Calculated properties

compound & space group & theory & E$_{form}$ [eV/atom] \\
\hline
V$_{5}$MoNi$_{2}$ & P$\bar{4}$m2, #115 & r2SCAN & -0.1 \\